Computed values

Crystal; Space group; Case; Method; Result
Zr3NbC4; R-3m; +1% biaxial strain in the (0001) plane; SevenNet-0 (machine-learned potential); volume 12.8 Å³/atom
Al2 C1 N1 Ti4; P-3m1; -; DFT (PBEsol); density of states within about 0.2 eV of the Fermi level 0.429 states/eV per atom
Ge5 Si1; P3m1; (0001) in-plane biaxial strain of +2%; DFT (PBEsol); lowest optical phonon at the zone centre (negative if imaginary) 54.95 cm⁻¹
Ba2 O9 Sr1 Ti3; P4mm; (001) in-plane biaxial strain of -0.8%; DFT-LDA; strain normal to the (001) plane 0.868 %